crystal; space group; case; theory; remark; result; lab value
SnGe; R3m; -; r2SCAN; -; "cell parameter a 4.335 Å; lattice parameter c 74.56 Å"; -
MoReS2Te2; Imm2; (110) surface, 5.0 Å film; PBEsol; -; E_vac − EF 4.8 eV; -
Ba2Sr2P2O; I4/mmm; -; PBEsol; -; me* 0.19 m_0; -
Rh4Pt5; I4/mmm; -; PBEsol; without LO-TO splitting; highest phonon wavenumber at q = 0 (without LO–TO splitting) 203 1/cm; -
Sr2PtH6; Cmce; (110) surface, 5.1 Å film; r2SCAN; -; surface energy γ 0.6 J m⁻²; -
Ti4AuAsN2; P-6m2; (11-20) surface, 7.7 Å film; HSE06; -; E_vac − EF 3.7 eV; -
ZrMoN2; P31m; -; AM05; -; calculated energy gap between occupied and unoccupied states 0.062 eV; -
magnesium metasilicate post-perovskite; Cmcm; carbon dopant on an oxygen site (CO) (site 2 of 2), 1 in 36; HISS; doubtful; calculated widest band gap in the vicinity of the Fermi level 4.320 eV; undoped MgSiO3 (enstatite, Pbca): band gap 8.8 eV (300 K, normal-incidence specular reflectance)